Simulation summary

compound; symmetry; system; functional; remark; surface formation energy [J/m^2]
LuRhSn; P6̄2m; (101̄0) surface plane, 6.5 Å thick; PET-OMat-S (machine-learned potential); -; 1.23
ordered Mg₀.₂₅Zn₀.₇₅O; Cmcm; (010) surface plane, 7.8 Å thick; r2SCAN+rVV10; -; 3.01
Ca₄PbTe₅; I4/mmm; (001) surface plane, 15.8 Å thick; LDA; doubtful: it includes the strain energy of another functional's geometry; 0.46
Sc3O; P6322; (11-20) surface, 5.6 Å film; SevenNet-0 (machine-learned potential); -; 0.92
orthorhombic CaPbO₃; -; (001) surface plane, 11.3 Å thick; HISS; doubtful: it includes the strain energy of another functional's geometry; 1.10
Cs3AuGe4; Pmmn; (001) surface, 12.2 Å film; vdW-DF3-opt1; doubtful: it includes the strain energy of another functional's geometry; 0.47
Nb2NiAs; P21/m; (010) surface, 7.2 Å film; BEEF-vdW; doubtful: it includes the strain energy of another functional's geometry; 2.20
Hf2TaNi; P4/mmm; (110) surface, 11.0 Å film; LDA; doubtful: it includes the strain energy of another functional's geometry; 2.38
HfTiCoIn; P4mm; (110) surface plane, 8.4 Å thick; r2SCAN; doubtful: it includes the strain energy of another functional's geometry; 1.49
Ru₅AuGa₆; Immm; (001) surface plane, 12.7 Å thick; optB88-vdW; doubtful: it includes the strain energy of another functional's geometry; 1.69
Au₂Sn₃; P6₃/mmc; (0001) surface plane, 19.7 Å thick; rev-vdW-DF2; doubtful: it includes the strain energy of another functional's geometry; 0.62
Nb₃Ru₄Cu; I4/mmm; (100) surface plane, 4.4 Å thick; r2SCAN+rVV10+SOC; doubtful: it includes the strain energy of another functional's geometry; 2.64
Ru₃Rh; Imm2; (100) surface plane, 8.1 Å thick; optB88-vdW; doubtful: it includes the strain energy of another functional's geometry; 3.42
BaMg2AuSi; I4mm; (100) surface, 6.8 Å film; PET-OMat-S (machine-learned potential); -; 0.76
PtPd₈As₂; C2/m; (110) surface plane, 11.5 Å thick; MACE-MPA-0 (machine-learned potential); -; 1.25
ScCuSe₂; C2/m; (100) surface plane, 12.5 Å thick; r2SCAN; -; 0.33
Rh; R3̄m; (0001) surface plane, 19.6 Å thick; rMS-RPBEl; doubtful: it includes the strain energy of another functional's geometry; 2.04
Ti₆Ru₅Ir; Immm; (001) surface plane, 12.9 Å thick; r2SCAN+SOC; doubtful: it includes the strain energy of another functional's geometry; 2.70
ScBi₂AlO₆; P2₁/c; (010) surface plane, 8.4 Å thick; MACE-MPA-0 (machine-learned potential); -; 0.73
AlB2-type CrB2; P6/mmm; (10-11) surface, 5.8 Å film; PET-OMat-S (machine-learned potential); -; 1.51
CoCuSn₂; P6̄m2; (112̄0) surface plane, 4.0 Å thick; PET-OMat-S (machine-learned potential); -; 0.97
TiTaCo₂; P4/mmm; (110) surface plane, 8.0 Å thick; HSE06; doubtful: it includes the strain energy of another functional's geometry; 2.55
Rh₅Zn₄Si; P4/mmm; (101) surface plane, 5.8 Å thick; PBEsol; -; 2.29
Ni₂Si; P4/nmm; (100) surface plane, 11.9 Å thick; r2SCAN; -; 2.02
RhAg₈; I4/mmm; (100) surface plane, 8.5 Å thick; MACE-MPA-0 (machine-learned potential); -; 0.88
NbNiAl₂; P4/mmm; (110) surface plane, 6.0 Å thick; PET-OMat-S (machine-learned potential); -; 1.77
AgCuGeSe3; Cc; (010) surface, 6.0 Å film; HSE06; doubtful: it includes the strain energy of another functional's geometry; 0.33
MgCdZn₃Te₅; Imm2; (100) surface plane, 6.6 Å thick; LDA; -; 0.46
Cu₂CdSiSSe₃; Cm; (010) surface plane, 11.9 Å thick; PBEsol; -; 0.54
NaIBr₂; P6₃/mmc; (112̄0) surface plane, 9.2 Å thick; PET-OMat-S (machine-learned potential); -; 0.06
NbNi₂Al₅; I4/mmm; (100) surface plane, 3.9 Å thick; HISS; doubtful: it includes the strain energy of another functional's geometry; 2.02
CdHg3ZnTe5; Imm2; (100) surface, 9.1 Å film; r2SCAN; -; 0.18